Computed values

BaRu2O5 (R3m) / r²SCAN / V/N: 12.0 Å³ per atom